Calculated properties

- β-trisilicon tetranitride, Irᵢ defect, charge 0, spin 1/2, about C1 symmetry, nucleus: N with 3 Si at 1.74 to 1.79 Å and 1 Ir at 2.43 Å, 2.43 Å from the atom with the most spin: HSE06 ¹⁴N Fermi contact hyperfine constant 29.0 MHz, ¹⁴N dipolar HFCC A_dip (A∥ = A_iso + 2A_dip) 6.62 MHz, ¹⁴N nuclear quadrupole coupling constant -1.37 MHz, quadrupolar asymmetry parameter ηQ 0.37, site spin magnetisation (Voronoi-cell integration) 0.123 electrons, s contribution to the site's PAW-sphere spin magnetisation 0.011 electrons
- monoclinic (P21/c) Hf0.5Zr0.5O2 with Ti on 12.5% of the cation sites, clamped to the polar phase's (001) plane at -2% biaxial strain, in its own lowest orientation, one quasi-random Hf14Zr14Ti4O64 cell: r2SCAN+rVV10 cell volume normalised by the number of cation sites 33.01 Å^3, mean of the two in-plane normal stresses (positive in tension) -8.8 GPa
- subsurface F interstitial at the Si-terminated (112) surface of tetragonal WSi₂, 8 F adatoms per cell (9.7 nm⁻²), the most weakly bound one moved to its preferred subsurface site no deeper than 2.15 Å while the rest remain adsorbed: RPBE on rescaled rev-vdW-DF2 geometries (remark: the same calculation in rev-vdW-DF2 missed its lab check on pure metals; a host atom moved far off its site; metastable, as a structure with a displaced host atom lies lower; reference state: metastable, as a structure with another adatom moved lies lower) relative energy vs. surface F 3.05 eV
- Ni(111) (clean surface), ordered monolayer of the phosphonic acid C12H27O3P (R-PO(OH)2 → RPO3* + H2, R = dodecyl), 1-molecule cell, 3.21 molecules/nm²: r2SCAN+rVV10 on rev-vdW-DF2 geometries (remark: not checked against measurements) energy of reaction per attached molecule starting from the unfunctionalised substrate and the gas (negative if downhill) -2.20 eV, surface work function prior to functionalisation 5.02 eV
- amorphous 10:1:1 indium-gallium-zinc oxide, In atom (neighbours O at 2.09, 2.10, 2.16, 2.16 and 2.30 Å; nearest metal Ga at 3.01 Å), no defects, quench #6: r2SCAN ΔSCF (remark: not checked against measurements; a learned potential made the glass) In 3d XPS binding energy shift vs. the mean over In atoms in the defect-free film 0.17 eV
- Pca2₁ HfO₂ with La on 3.12% and P on 3.12% of the cation sites, 0 GPa, Hf₃₀LaPO₆₄ quasirandom supercell, single configuration, single domain, 1-axis on the long axis, 3-axis on the polarization vector as defined from cubic fluorite: r2SCAN+rVV10 (remark: not checked against measurements) d33 piezoelectric coefficient -1.6 pm/V, d31 piezoelectric coefficient -3.6 pm/V, d32 piezoelectric coefficient -1.7 pm/V, d15 piezoelectric coefficient -2.0 pm/V, d24 piezoelectric coefficient 7.4 pm/V, film piezoelectric modulus d33,f under substrate clamping, along c -3.36 pm/V
- hydroxylated α-Al₂O₃(0001) surface bearing 15.3 bridging OH per nm², reaction O-H* + Si(OMe)4 → O-Si(OMe)3* + MeOH (first ligand exchange), 1.37 nm² surface cell: r2SCAN+rVV10 (remark: not checked against measurements) reactant adsorption energy (negative if bound) -0.87 eV, reaction energy with reactants and products at infinite separation -0.48 eV, reaction energy at the best site found, after byproduct desorption and relative to the separated reactants -0.65 eV, reaction energy from isolated reactants to adsorbed products (before desorption) -1.23 eV, energy change on desorption of the product molecule (adsorbed → gas) 0.75 eV
- adsorbed Zr monomer on ML 1T-HfS₂: transition-state theory on r2SCAN+rVV10 (remark: this method missed its lab check on barriers; may depend on the cell and k-mesh; assumes that the spin changes freely along the path) hopping rate per path in the easiest direction at 25 °C 4.9e-06 s⁻¹, hopping rate per path in the easiest direction at 100 °C 0.020 s⁻¹, hopping rate per path in the easiest direction at 250 °C 250 s⁻¹, hopping rate per path in the easiest direction at 400 °C 48000 s⁻¹
- adsorbed CHCCHC → adsorbed CCHCC + adsorbed H on θ-CuAl₂(101) with Al/Cu termination: harmonic transition-state theory on optB88-vdW//rev-vdW-DF2 (remark: the same calculation in rev-vdW-DF2 missed its lab check on barriers) log10 kf(200 °C) in s⁻¹ -2.6, log10 kf(300 °C) in s⁻¹ 0.2, log10 kf(400 °C) in s⁻¹ 2.1, log10(k_rev/s⁻¹) at 300 °C, per site at unit coverages 3.2
- Al(C₂H₅)₃I* → Al(C₂H₅)₃* + I* over the clean Al-terminated D023-ZrAl₃(110) surface: optB88-vdW//rev-vdW-DF2 (remark: the same calculation in rev-vdW-DF2 missed its lab check; only an estimate, as no saddle converged) reaction barrier measured from the adsorbed reactant 0.68 eV
- a-InZnO (In:Zn = 1:2), Zn atom (bonded to 4 O; 3.53 Å from the defect) at two interstitial H from a split H2 (charge 0; as one H on metal and a hydroxyl; the metals nearest to either H are Zn at 1.6 Å, Zn at 2.4 Å, Zn at 2.4 Å, Zn at 2.5 Å and In at 2.6 Å): r2SCAN (remark: not checked against measurements; a learned potential made the glass; with the core hole its sign may differ) Zn 1s binding energy shift without final-state effects, relative to the Zn average in the defect-free film -0.09 eV, defect-induced initial-state shift in the Zn 1s binding energy of the same atom -0.01 eV
- ferroelectric lithium metatantalate, Pt_Li defect: HSE06 (remark: a further charge may be stable) lowest stable charge state -1 e
- Cu₂O(111) (clean surface), C atom (bonded to 3 H and C; one of 2 alike) of intact adsorbed acetylacetone (enol), surface concentration Γ = 0.81 nm⁻²: HSE06 ΔSCF on r2SCAN+rVV10 geometries (remark: not checked against measurements; another termination may be more stable; the surface is metastable, as it has a lower form; includes a rearrangement of the slab) C 1s core-level shift relative to C bonded to 3 H and C in gas-phase Hacac, averaged over 2 such atoms -0.43 eV
- SiO₂(101) (α-cristobalite, 4.9 single silanols/nm²), band of the rock of CH2 bonded to C and N (mixed with the rock of CH3 bonded to C; the 2nd highest in wavenumber of 3 such; one mode per cell) at the reacting site after the step O-H* + Hf(NEt2)4 → O-Hf(NEt2)3* + HNEt2, 1.6 nm² supercell: r2SCAN+rVV10 (remark: the product may have lower forms) share of the assigned vibration in the band 41 %
- regular Si–O bond near the m-HfO₂(001)/a-SiO₂ interface, 0.6 Å into the amorphous SiO2 from interface 1, total charge 0, reaction: Si-O + a free H atom → Si• + H-O: RPBE + transition-state theory with a kT/h prefactor (remark: one path at one site in one model; the bonds that change differ from those named; not checked against measurements) common logarithm of the forward rate coefficient in s⁻¹, with zero-point correction, at 125 °C 3.6, common logarithm of the forward rate coefficient in s⁻¹, with zero-point correction, at 400 °C 7.6, log10 of the ZPE-corrected reverse rate constant in s⁻¹ at 125 °C 5.2, log10 of the ZPE-corrected reverse rate constant in s⁻¹ at 400 °C 8.6
- reaction Ti(N(CH3)2)2Cl2* + H* → Ti(N(CH3)2)2Cl* + HCl* on Si/Ti-terminated C54-TiSi2(131) (axes a < b < c): RPBE//rev-vdW-DF2 (remark: a reactant or product has no intact minimum) reaction barrier referenced to the separately adsorbed reactants 1.23 eV
- gaseous Ti(NMe2)4, name: tetrakis(dimethylamido)titanium (TDMAT): binary-encounter-Bethe (BEB) theory on G0W0 levels//ωB97X-D3(BJ) (remark: not checked against measurements) maximum total electron-impact ionization cross section 40.3 Å², incident electron energy at maximum ionization cross section 72 eV
- O_i point defect near the interface of a-HfO₂ on a-Al₂O₃, 1.5 Å from interface 1 in a-Al₂O₃, bonded to 2 O for q = +2 and to 2 Al + 1 Hf for q = -2: TASK (remark: one site in one model; one charge is only metastable; the glass itself may hold the carrier; the same calculation in HSE06 missed its lab check) +2/0 CTL referenced to the VBM of amorphous HfO₂ -0.85 eV, +1/0 CTL referenced to the VBM of amorphous HfO₂ -0.69 eV
- substrate-free Hf₀.₅Zr₀.₅O₂ film with a thickness of 6 cation layers, cut parallel to the (100) plane of the polar Pca21 crystal, P ∥ c, alternating Hf/Zr planes, 1×2 supercell, unpassivated, 1 Zn_Hf + 1 V_O per 51 Å² cell, dopants in the subsurface cation layer of the face with the lower pre-doping vacuum level: r2SCAN on r2SCAN+rVV10 geometries (remark: the same calculation in r2SCAN+rVV10 missed its lab check; the doped film is only metastable with the dopants in the middle; includes a rearrangement of a face with the dopants in the middle) segregation energy from the film center, negative if favorable -0.472 eV per Zn
- monoclinic HfO2 (P21/c), Ti on Hf's site next to interstitial F, charge -2, spin 1/2, about C1 symmetry, nucleus: Ti with 7 O at 1.97 to 2.39 Å, part of the defect and with the most spin: r2SCAN on HSE06 geometries (remark: not checked against measurements) ⁴⁷Ti quadrupolar coupling constant 36.4 MHz
- shorted capacitor of monoclinic (P21/c) Hf₀.₅Zr₀.₅O₂ (001) between O-ended RuO₂(100) electrodes, 8 cation planes thick, ordered alloy, clamped to the polar phase's lattice, twofold axis a along the polar phase's long axis, rutile RuO2 strained to fit the film, abrupt single-domain model, planes counted from an interface, mean of both sides: r2SCAN+rVV10 (remark: not checked against measurements) average atoms-in-molecules (AIM) charge per cation in cation layer 1 2.63 e, average atoms-in-molecules (AIM) charge per cation in cation layer 2 2.66 e, average atoms-in-molecules (AIM) charge per cation in cation layer 3 2.66 e, average atoms-in-molecules (AIM) charge per cation in cation layer 4 2.66 e
- AlInP₂ (P4̄m2, tetragonal), Zr_Al defect: r2SCAN (remark: the spin is unsure) number of unpaired electrons (q = +1) 0.0, number of unpaired electrons (q = 0) 1, number of unpaired electrons (q = -1) 2, Zr local moment for q = -1 (PAW sphere) 0.93 μ_B
- a-GaZnO (Ga:Zn = 1:2), O atom (bonded to 2 Ga and 1 Zn; 3.57 Å from the defect) at interstitial H (charge -1; as H on metal; nearest metals Zn at 1.6 Å, Ga at 2.9 Å, Zn at 3.0 Å, Zn at 3.2 Å and Ga at 3.4 Å): LAK on r2SCAN geometries (remark: such values missed their lab check; a learned potential made the glass; usually not the lowest form at this charge) ¹⁷O quadrupolar coupling constant C_Q 5.41 MHz
- a-GaZnO (Ga:Zn = 2:1), Zn atom (bonded to 4 O; 2.90 Å from the defect) at interstitial H (charge -1; as a hydroxyl; nearest metals Ga at 2.3 Å, Zn at 2.4 Å, Ga at 2.5 Å, Ga at 2.5 Å and Zn at 2.7 Å): r2SCAN (remark: such values missed their lab check; a learned potential made the glass; metals trap two of the electrons; includes a lasting rearrangement of the glass) nuclear quadrupole coupling constant C_Q of ⁶⁷Zn -30.0 MHz, ηQ 0.29